first transition state for oxidising the Al-N bond of the cluster AlCl2(H2O)-NH2 (modelling AlN) with Br2 in water, 3 further explicit waters, etchant at 1 mol/L, multistep oxidation; at this point: N-Br forms / B3LYP-D4/C-PCM / distance between the central Al and the leaving N: 1.885 Å / unsigned wavenumber of the imaginary mode: 51 cm-1